Computed values

Within RPBE//rev-vdW-DF2, Ru(101̄1): cyclo[C(CH₂CH₂)CHCHCHCH]* → cyclo[C(CHCH₂)CHCHCHCH]* + H* is found to have a forward activation barrier from the adsorbed reactant of 0.27 eV.